Calculated properties

When an O atom (neighbours Ga at 1.85 Å (which has 4 O), Zn at 1.98 Å (4 O), Zn at 2.00 Å (4 O), Zn at 2.29 Å (4 O); 2.15 Å from the defect) at an O vacancy (charge +2; the missing O was bonded to 1 Ga and 2 Zn; nearest metals Zn at 1.9 Å, Zn at 2.0 Å, Ga at 2.2 Å, Zn at 3.3 Å and Ga at 3.5 Å) in low-density amorphous InGaZnO4 (5.24 g/cm³) is calculated with HSE06 ΔSCF on r2SCAN geometries (remark: not checked against measurements; a learned potential made the glass; without the cell's charged background, about 0.2 eV higher per unit of positive charge), the ΔEB(O 1s) with respect to the pristine-film O average is 0.82 eV.

We ran PBEsol ΔSCF on r2SCAN+rVV10 geometries on an O atom (bonded to C and Si) of intact adsorbed Si(nPr)(OMe)3 on dried amorphous SiO2, with strained, exposed Si and 1.4 free OH per nm² (coverage 0.69 per nm²) (remark: not checked against measurements; one small patch, and a learned potential made the glass; the surface is metastable, as it has a lower form) and found that its core-level O 1s binding-energy shift (relative to O bonded to C and Si in gaseous Si(nPr)(OMe)3) is 0.64 eV.

When an O atom (bonded to C and Hf; accepting an H bond from O; one of 2 alike) of intact adsorbed Hf(OMe)4 on Al2O3 (amorphous, 7.2 surface OH per nm²) (at a coverage of 0.90/nm²) is calculated with r2SCAN ΔSCF on r2SCAN+rVV10 geometries (remark: not checked against measurements; one small patch, and a learned potential made the glass; the surface is metastable, as it has a lower form; partly dissociated, with a bond stretched by over 18%; a bond of the surface opens), the O 1s core-level shift with respect to O bound to C and Hf in gaseous hafnium tetramethoxide is -1.09 eV, the initial-state part of the O 1s shift (relative to O bonded to C and Hf in gaseous Hf(OMe)4) is -0.14 eV and the final-state (screening) part of the O 1s shift (relative to O bonded to C and Hf in gaseous Hf(OMe)4) is -0.95 eV.